Computed values

At the transition-state theory on RPBE//r²SCAN+rVV10 level, the etch step (*N)2SiCl2 + HF(g) → (*N)SiCl2F + *NH (HF breaking the Si-N back bond; once the site has reacted with 1 HCl; the site also has a dative bond to *NH2) on β-Si<sub>3</sub>N<sub>4</sub>(0001) (Cl: 6.0 nm⁻², NH: 6.0 nm⁻²) (supercell cross-section 1.50 nm²) (remark: r2SCAN+rVV10 missed its lab check on barriers; a barrierless path may exist; includes the relief of any strain from the step before) shows a log10 of the rate of crossing the barrier in s⁻¹ (from the gas at 1 Torr, per free site, 25 °C) of -16.6, a log10 of the rate of crossing the barrier in s⁻¹ (from the gas at 1 Torr, per free site, 250 °C) of -8.6 and a log10 of the rate of crossing the barrier in s⁻¹ (from the gas at 1 Torr, per free site, 600 °C) of -4.3.
At the transition-state theory on rev-vdW-DF2//r²SCAN+rVV10 level, the etch step (*Si)2(*SiCl)SiCl + CF3(g) → (*Si)(*SiCl)SiCl(CF3) + *Si• (CF3• breaking the Si-Si back bond) on Si(100)(2×1) with two Cl atoms per dimer (one on each Si) (supercell cross-section 1.18 nm²) (remark: r2SCAN+rVV10 missed its lab check on barriers; a higher saddle may lie on the way; a lower path may exist; semilocal DFT tends to lower or remove radicals' barriers) shows a log10 of the rate of crossing the barrier in s⁻¹ (from the gas at 1 Torr, per free site, 25 °C) of -11.3, a log10 of the rate of crossing the barrier in s⁻¹ (from the gas at 1 Torr, per free site, 250 °C) of -6.0, a log10 of the rate of crossing the barrier in s⁻¹ (from the gas at 1 Torr, per free site, 600 °C) of -3.0 and a log10 of the rate constant of crossing the barrier in s⁻¹ (from the adsorbed state, 25 °C) of -2.2.
At the transition-state theory on HSE06-D3(BJ)//r²SCAN+rVV10 with a ωB97M-V cluster correction level, the etch step (*O)2SiF2 + CF3(g) → (*O)SiF2(CF3) + *O• (CF3• breaking the Si-O back bond, from the Si side; once the site has reacted with 1 HF) on amorphous SiO<sub>2</sub> with 4.1 F/nm² (Si site with initial d(Si–F) = 1.56, 1.57 Å and d(Si–O) = 1.60, 1.60 Å, 1.45 nm² supercell) (remark: r2SCAN+rVV10 missed its lab check on barriers; one patch of a glass that a learned potential made; one site of one small amorphous model; semilocal DFT tends to lower or remove radicals' barriers; the surface is metastable, as it has a lower form) shows a log10 of the rate of crossing the barrier in s⁻¹ (from the gas at 1 Torr, per free site, 25 °C) of -40.6, a log10 of the rate of crossing the barrier in s⁻¹ (from the gas at 1 Torr, per free site, 250 °C) of -22.4, a log10 of the rate of crossing the barrier in s⁻¹ (from the gas at 1 Torr, per free site, 600 °C) of -12.4, a log10 of the rate constant of crossing the barrier in s⁻¹ (from the adsorbed state, 25 °C) of -32.8 and a log10 of the rate constant of crossing the barrier in s⁻¹ (from the adsorbed state, 250 °C) of -13.7.
At the transition-state theory on rev-vdW-DF2//r²SCAN+rVV10 level, the etch step (*Ge)2(*GeH)Ge(NH2) + H2O(g) → (*Ge)2Ge(NH2)(OH) + *GeH2 (H2O breaking the Ge-Ge dimer bond) on Ge(100)(2×1) with two H atoms per dimer (one on each Ge) (supercell cross-section 1.28 nm²) (remark: r2SCAN+rVV10 missed its lab check on barriers) shows a log10 of the rate of crossing the barrier in s⁻¹ (from the gas at 1 Torr, per free site, 25 °C) of -9.7, a log10 of the rate of crossing the barrier in s⁻¹ (from the gas at 1 Torr, per free site, 250 °C) of -4.4, a log10 of the rate of crossing the barrier in s⁻¹ (from the gas at 1 Torr, per free site, 600 °C) of -1.3, a log10 of the rate constant of crossing the barrier in s⁻¹ (from the adsorbed state, 25 °C) of -5.6, a log10 of the rate constant of crossing the barrier in s⁻¹ (from the adsorbed state, 250 °C) of 2.2 and a log10 of the rate constant of crossing the barrier in s⁻¹ (from the adsorbed state, 600 °C) of 6.4.
At the transition-state theory on ωB97M-V//r²SCAN+rVV10 level, the etch step *TiCl2 + HCl(g) → *TiCl2-Cl + H (on 1 O) (HCl splitting its H-Cl bond; once the site has reacted with 2 HCl) on bare anatase TiO<sub>2</sub> (001) slab (1.28 nm^2 surface supercell) (remark: not checked against measurements; the reference surface relaxed to a lower form; the surface is metastable, as it has a lower form) shows a log10 of the rate of crossing the barrier in s⁻¹ (from the gas at 1 Torr, per free site, 25 °C) of 4.2, a log10 of the rate of crossing the barrier in s⁻¹ (from the gas at 1 Torr, per free site, 250 °C) of 3.5, a log10 of the rate of crossing the barrier in s⁻¹ (from the gas at 1 Torr, per free site, 600 °C) of 3.2, a log10 of the rate constant of crossing the barrier in s⁻¹ (from the adsorbed state, 25 °C) of 9.5, a log10 of the rate constant of crossing the barrier in s⁻¹ (from the adsorbed state, 250 °C) of 10.5 and a log10 of the rate constant of crossing the barrier in s⁻¹ (from the adsorbed state, 600 °C) of 10.9.
At the transition-state theory on HSE06-D3(BJ)//r²SCAN+rVV10 level, the reaction O-GaMe2* + H2O2 → O-GaMe(OMe)* + H2O (oxidant's insertion; following O-H* + GaMe3 → O-GaMe2* + CH4; the grafted Ga is bonded to one O and one OH of the surface) on hydroxylated β-Ga2O3(010), with 5.8 terminal OH and 5.8 bridging OH per nm² (1.37 nm² cell) (remark: not checked against measurements) shows a log10 of the rate of crossing the barrier in s⁻¹ (from the gas at 1 Torr, per free site, 100 °C) of -7.5, a log10 of the rate of crossing the barrier in s⁻¹ (from the gas at 1 Torr, per free site, 200 °C) of -5.8, a log10 of the rate of crossing the barrier in s⁻¹ (from the gas at 1 Torr, per free site, 300 °C) of -4.6, a log10 of the rate of crossing the barrier in s⁻¹ (from the gas at 1 Torr, per free site, 400 °C) of -3.8, a log10 of the rate constant of crossing the barrier in s⁻¹ (from the adsorbed state, 100 °C) of -6.6 and a log10 of the rate constant of crossing the barrier in s⁻¹ (from the adsorbed state, 200 °C) of -2.4.
At the transition-state theory on rev-vdW-DF2//r²SCAN+rVV10 level, the etch step PF3(g) → F (on 1 Al) + PF2 (on 1 Al and 1 O), with the surface's Al-O parted (PF3 breaking its P-F bond) on bare α-Al2O3(0001) (1.37 nm² cell) (remark: not checked against measurements) shows a log10 of the rate of crossing the barrier in s⁻¹ (from the gas at 1 Torr, per free site, 600 °C) of 3.5, a log10 of the rate constant of crossing the barrier in s⁻¹ (from the adsorbed state, 25 °C) of 8.7, a log10 of the rate constant of crossing the barrier in s⁻¹ (from the adsorbed state, 250 °C) of 10.0 and a log10 of the rate constant of crossing the barrier in s⁻¹ (from the adsorbed state, 600 °C) of 10.7.